Formula; Symmetry; System; Theory; Remark; Result
bare InAs(110); -; "C atom (in C3H9Si; bonded to 3 H and Si; one of 3 alike) of the adsorbed product of the step SiMe3(NMe2) → SiMe3* + NMe2*, coverage 0.64 per nm²"; PBEsol ΔSCF on r2SCAN+rVV10 geometries; "its lab check passed, but had no case like this; the product may have lower forms"; core-level C 1s binding energy (from the vacuum level of the adsorbate-free surface, calibrated to one measured line) 288.78 eV
dimerized silicon (100)-(2×1) with one Si–H bond per dimer atom; -; reaction Si-H* + Mg(EtCp)2 → Si-Mg(EtCp)* + EtCpH (ligand exchange on a hydrogen-ended surface), 1.18 nm² cell; rev-vdW-DF2//r2SCAN+rVV10; not checked against measurements; "adsorption energy before reaction (negative if bound) -0.73 eV; reaction energy (from the separated reactants to the separated products) 0.40 eV; reaction energy (from the separated reactants to the adsorbed products, before desorption) -0.16 eV; desorption energy of the gaseous product 0.56 eV"
a-GaZnO (Ga:Zn = 5:1); -; "O atom (bonded to 2 Ga and 1 Zn; 2.41 Å from the defect) at an O vacancy (charge 0; the missing O was bonded to 2 Ga and 1 Zn; nearest metals Ga at 1.4 Å, Ga at 1.6 Å, Zn at 2.3 Å, Ga at 2.8 Å and Ga at 3.2 Å)"; HSE06 on r2SCAN geometries; "such values missed their lab check; a learned potential made the glass"; quadrupole coupling C_Q of ¹⁷O 5.98 MHz
HfO4Zr; Pc; defect pair of Ga substituting for Hf and a missing O atom, polar orthorhombic phase, Hf and Zr in alternate (001) planes, charge 0, spin 1/2, on the O site with 2 Hf and 1 Zr at a mean 2.11 Å, about C1 symmetry, nucleus: Hf with 6 O at 2.00 to 2.23 Å, 3.97 Å from the atom with the most spin; DD-PBE0 on HSE06 geometries; "this charge is never the stable one; the isotropic part lacks core polarization"; "isotropic ¹⁷⁷Hf hyperfine coupling a 10.4 MHz; axial ¹⁷⁷Hf hyperfine coupling b (A∥ = a + 2b) 2.25 MHz"
amorphous oxide with a metal composition of In:Ga:Zn = 3:1:1; -; "In atom (bonded to 5 O; 3.69 Å from the defect) at an O vacancy (charge +2; the missing O was bonded to 1 In and 2 Ga; nearest metals Ga at 2.1 Å, Ga at 2.2 Å, In at 2.8 Å, In at 3.4 Å and In at 3.5 Å)"; LAK on r2SCAN geometries; "such values missed their lab check, which had only other elements; a learned potential made the glass"; quadrupole coupling C_Q of ¹¹⁵In -163 MHz
RuOF4(ads) on F-precovered Ru(0001) with an F areal density of 11.8 × 10^14 cm⁻²; -; 1.02 nm² cell; optB88-vdW//rev-vdW-DF2; "the same calculation in rev-vdW-DF2 missed its lab check on clean surfaces; it binds differently on the clean surface"; change in adsorption energy from the clean surface (positive if weaker) 4.32 eV
defect complex of C_O and F near the interface of amorphous SiO2 on amorphous InGaZnO4; -; 1.7 Å into the amorphous InGaZnO4 from interface 1; DFT-HSE06; "one site in one model; a metastable level; the glass itself may hold the carrier; includes a wider rearrangement of the stack; this method missed its lab check"; transition level above valence band of amorphous InGaZnO4 (+2/+1) 1.98 eV
wurtzite GaN; P63mc; Os on Ga's site, charge +3, spin 1, about C3v symmetry, nucleus: Os with 4 N at 1.86 to 1.88 Å, part of the defect and with the most spin; r2SCAN on HSE06 geometries; -; net spin on the atom (in its Voronoi cell) 1.033 electrons
silicon-germanium bond oxidation by an aqueous etchant of H2O2 plus HCl in the SiH(OH)2-GeH3 cluster used to model SiGe; -; 3 further explicit waters, etchant at 1 mol/L, its parts already together, multistep oxidation; r2SCAN-D4/SMD//B3LYP-D4; this method missed its lab check; Gibbs energy of the product complex relative to the separated reactants (25 °C) -468.7 kJ/mol
amorphous In-Ga-Zn oxide (In:Ga:Zn = 2:1:2); -; "O atom (neighbours Ga at 1.85 Å (which has 4 O), Zn at 2.04 Å (3 O), In at 2.18 Å (5 O), Zn at 2.43 Å (5 O); 3.59 Å from the defect) at an O vacancy with one H 3.5 Å away (charge -1; as H on metal; the missing O was bonded to 2 In and 1 Zn; the metals nearest to the vacant site are In at 1.6 Å, Zn at 1.7 Å, Zn at 1.8 Å, In at 3.6 Å and Zn at 4.0 Å)"; DFT-r2SCAN; "such values missed their lab check; a learned potential made the glass; metals trap two of the electrons, and in HSE06 such forms are almost never as stable as charge +1"; "quadrupole coupling C_Q of ¹⁷O 3.71 MHz; field-gradient asymmetry η 0.80"
surface reaction Mo(HCl)(NH)(ads) → Mo(NH)(ads) + HCl(ads) on Mo/N-terminated β-Mo2N(001); -; -; rev-vdW-DF2; this method missed its lab check; activation barrier from the adsorbed reactant 0.35 eV
Ga2O3 (monolayer, structure type α-In2Se3); -; uniform polarization reversal at fixed lattice; DFT-PBEsol; not checked against measurements; switching barrier 82.26 meV per 5-atom cell
clean AlN(10-10) slab; -; Mo atom (bonded to 6 C) of intact adsorbed Mo(CO)6, coverage 1.08 per nm²; PBEsol ΔSCF on r2SCAN+rVV10 geometries; "not checked against measurements; a bond of the surface opens; less sure for a transition metal in a compound"; core-level Mo 3d5/2 binding-energy shift (relative to Mo bonded to 6 C in gaseous hexacarbonylmolybdenum) -2.54 eV
the reactant complex of the gas-phase ligand exchange Ru(dmpd)2 + AlCl3 → Ru(dmpd)Cl + Al(dmpd)Cl2; -; "singlet; dmpd: 2,4-dimethylpentadienyl"; r2SCAN-D4//ωB97X-D3(BJ); not checked against measurements; enthalpy at 298 K relative to the separated reactants -80.4 kJ/mol
rutile GeO2; P42/mnm; Rh substituting for Ge, charge 0, spin 1/2, about D2h symmetry, nucleus: Ge with 6 O at 1.86 to 1.91 Å, 3.45 Å from the atom with the most spin, mean of 4 alike; r2SCAN on HSE06 geometries; -; "quadrupole coupling eQVzz/h of ⁷³Ge 16.4 MHz; net spin on the atom (in its Voronoi cell) -0.001 electrons"
B diffusion along the coincidence interface of Cu(111) with Ru(0001); -; matched at 13:12 surface cells, rotated by 16.1°, Ru strained by -2.7% and -2.7%; RPBE; "the same calculation in r2SCAN missed its lab check; an idealized interface"; "energy of the substitutional B above the most stable state of B there 0.38 eV; energy of the interstitial B above the most stable state of B there 0.00 eV"
Ge(111), with one H on each top Ge atom; -; etch step (*Ge)3GeBr + Br(g) → (*Ge)2GeBr2 + *Ge• (Br• breaking the Ge-Ge back bond), 1.25 nm² cell; RPBE//r2SCAN+rVV10; "r2SCAN+rVV10 missed its lab check on barriers; a barrierless path may exist; its electronic state is in doubt; semilocal DFT tends to lower or remove radicals' barriers; the products lie above the transition state; the saddle covers only part of the step; the saddle may be that of another motion; without the halogen atom's spin-orbit coupling"; transition-state energy (relative to the separated reactants) -0.50 eV
MgSe4Zn3; P-43m; Nb substituting for Zn, an ordered alloy; DFT-r2SCAN; -; "distance from the Nb atom to its nearest neighbour, Se (charge 0) 2.63 Å; displacement of the Nb atom from the lattice site (charge 0) 0.03 Å"
Ni(CH3N(CH3)CH2CHN(CH3)CH3) adsorbed on Ni/Si-terminated NiSi(010) (axes b < a < c); -; -; optB88-vdW//rev-vdW-DF2; the same calculation in rev-vdW-DF2 missed its lab check; formation energy (against Ni(s), CH4(g), NH3(g) and H2(g)) 3.39 eV
Si2V; P6222; free-standing (10-11) slab, 0.41 nm thick,, 9 atomic layers, both faces Si-terminated and cut 0.60 Å above the next Si layer; DFT-r2SCAN; "this method missed its lab check on elements' work functions; magnetic here, unlike the bulk, perhaps spuriously"; work function 4.96 eV
HfO2 on In3GaZn2O8 (both amorphous); -; "Hf atom (bonded to 7 O at 2.03 to 2.30 Å; bonded to the added O; 3.2 Å into the amorphous HfO2 from the interface) at interstitial O (charge -2; 2.7 Å into the amorphous HfO2 from the interface) in a stack"; r2SCAN ΔSCF on HSE06 geometries; "atoms' shifts narrowly missed their lab check; one small model of the interface; includes a wider rearrangement of the stack; atoms move off their sites; the frozen core made Hf's shifts 21% too large in test molecules"; core-level Hf 4f binding-energy shift (relative to the same atom without the defect) -0.66 eV
first intermediate in the aqueous cleavage of the Si-N bond of Si(NHSiH3)F2-NHSiH3 (a cluster model of silicon nitride) by OH⁻ with N(CH3)4⁺; -; "3 further explicit waters, etchant at 1 mol/L, its parts already together, associative path; at this point: adduct"; ωB97M-V/SMD//B3LYP-D4; -; "Si-N Wiberg bond order (bond to the leaving group) 0.70; intrinsic atomic orbital charge on the central Si 1.85 e; intrinsic atomic orbital charge on the leaving N -1.17 e; Si-O Wiberg bond order (new bond) 0.67"
α-cristobalite SiO2(101) with 4.9 single silanols per nm²; -; "band of the Si-O stretch of OH bonded to Si (mixed with the motion of the slab's own bonds; bend of OH bonded to Si; the higher in wavenumber of 2 such; 2 modes per cell) at the reacting site before the step O-MoCl4* + BEt3 → O-MoEtCl3* + BEt2Cl (earlier: MoCl5 binds at O-H and loses Cl as HCl), 1.6 nm² cell"; r2SCAN+rVV10; such values missed their lab check in r2SCAN+rVV10; "harmonic wavenumber (intensity-weighted mean) 969 cm-1; harmonic wavenumber with D in place of H 960 cm-1"
OH-terminated m-ZrO2(001) (7.5 bridging OH nm⁻²); -; "surface O atom (bonded to H and 2 Zr, and to Hf of the adsorbate; level with the adsorbate-free surface's top heavy atom) beside the adsorbed product of the step O-H* + Hf(NMe2)4 → O-Hf(NMe2)3* + HNMe2, coverage 0.93 per nm²"; r2SCAN+rVV10; the product may have lower forms; "bond length O-H 0.96 Å; shortest bond length O-Zr 2.18 Å; longest bond length O-Zr 2.39 Å; bond length O-Hf (to the adsorbate) 2.20 Å"
bixbyite In2O3; Ia-3; Ga on In's site next to Mg on In's site, charge 0, spin 1/2, on the In site with 6 O at a mean 2.18 Å and the In site with 6 O at a mean 2.19 Å, about C1 symmetry, nucleus: In with 6 O at 2.11 to 2.33 Å, 2.33 Å from the atom with the most spin; DFT-HSE06; "a lower, rearranged state exists; the isotropic part lacks core polarization"; "isotropic ¹¹⁵In hyperfine coupling a -52.0 MHz; axial ¹¹⁵In hyperfine coupling b (A∥ = a + 2b) -2.50 MHz"
reactant complex of the gas-phase abstraction Pt(MeCp)(CH3)3 + CF3 → Pt(MeCp)(CH2)(CH3)2 + CHF3; -; doublet; r2SCAN-D4//ωB97X-D3(BJ); not checked against measurements; enthalpy at 298 K relative to the separated reactants -6.6 kJ/mol
first intermediate in the aqueous cleavage of the Si-P bond of Si(OH)3-PH2 (a cluster model of phosphorus-doped silicon) by water; -; "3 further explicit waters, in pure water, associative path; at this point: adduct"; B3LYP-D4/C-PCM; -; Si-P distance (bond to the leaving group) 2.278 Å
amorphous In-Zn oxide (In:Zn = 1:2); -; "O atom (bonded to 1 In and 3 Zn; to 2 In and 2 Zn without the defect; 1.51 Å from the defect) at an O vacancy (charge +2; the missing O was bonded to 1 In and 3 Zn; nearest metals Zn at 1.9 Å, Zn at 2.3 Å, In at 2.3 Å, Zn at 2.6 Å and Zn at 2.9 Å)"; LAK on r2SCAN geometries; "such values missed their lab check; a learned potential made the glass; the sign means little, as η is near 1"; quadrupole coupling C_Q of ¹⁷O 2.87 MHz
corundum (Al2O3); -; Os substituting for Al, charge +3, spin 1, about C1 symmetry, nucleus: Os with 6 O at 1.83 to 1.96 Å, part of the defect and with the most spin; DD-PBE0 on HSE06 geometries; -; net spin on the atom (in its Voronoi cell) 1.345 electrons
NH2NH adsorbed on Mo(110) precovered with 1.1 PhMe per nm²; -; 1.75 nm² cell; optB88-vdW//rev-vdW-DF2; "the same calculation in rev-vdW-DF2 missed its lab check on clean surfaces; the clean surface's cell may differ in width"; change in adsorption energy from the clean surface (positive if weaker) 0.14 eV
a-InZnO (In:Zn = 1:5); -; "O atom (bonded to 1 In and 2 Zn; 3.75 Å from the defect) at an O vacancy (charge +2; the missing O was bonded to 4 Zn; nearest metals Zn at 2.0 Å, Zn at 2.1 Å, Zn at 2.3 Å, Zn at 2.5 Å and Zn at 3.3 Å)"; LAK on r2SCAN geometries; "such values missed their lab check; a learned potential made the glass; includes a lasting rearrangement of the glass"; quadrupole coupling C_Q of ¹⁷O 3.94 MHz
a-InGaO (In:Ga = 2:1); -; In atom (bonded to 6 O at 2.07 to 2.37 Å), defect-free, quenched sample 8; HSE06 on r2SCAN geometries; "such values missed their lab check, which had only other elements; a learned potential made the glass"; quadrupole coupling C_Q of ¹¹⁵In -208 MHz